compound, symmetry, system, functional, remark, N(E) within ~0.2 eV of EF [states/eV per atom], mean Fermi velocity ⟨vF⟩ [10⁵ m/s], spin polarisation near the Fermi level [%], maximum site-projected spin moment [μB], lab value
CoPt3, Pm-3m, +1% biaxial strain in the (110) plane, mTASK, "doubtful: the run may have ended in a false, metastable or unconverged electronic or spin state", 1.252, 3.388, -57.64, 2.361, "unstrained CoPt3 (L1_2 ordered, Pm-3m): ordered moment = 1.64 μB (for Co, bulk, chemically ordered, polarized neutron scattering)"